DFT results

r2SCAN gives AlNiMn in P4/nmm a formation energy of -0.21 eV/atom.